{"compound": "CsAgHfTe3", "space_group": "#11", "method": "r²SCAN+rVV10", "net spin moment [Bohr magnetons per atom]": 0.00}
{"compound": "tetragonal ThAs2", "method": "r2SCAN meta-GGA", "net spin moment [Bohr magnetons per atom]": 0.00}
{"compound": "(C6H8ON5)(NO3)", "space_group": "#2", "method": "r²SCAN+rVV10", "net spin moment [Bohr magnetons per atom]": 0.00}
{"compound": "NbOsSb", "space_group": "#62", "method": "r2SCAN meta-GGA", "net spin moment [Bohr magnetons per atom]": 0.00}
{"compound": "LaMgAl3C2N2", "space_group": "#12", "method": "r2SCAN meta-GGA", "net spin moment [Bohr magnetons per atom]": 0.00}
{"compound": "Ni21Ga2B6", "space_group": "#225", "method": "r2SCAN meta-GGA", "remark": "the magnetic order is undecided", "net spin moment [Bohr magnetons per atom]": 0.07}
{"compound": "SrPd2Bi2", "space_group": "#139", "method": "GGA-PBEsol", "net spin moment [Bohr magnetons per atom]": 0.00}
{"compound": "BaHf3Ti6C6O6", "space_group": "#12", "method": "r2SCAN meta-GGA", "net spin moment [Bohr magnetons per atom]": 0.00}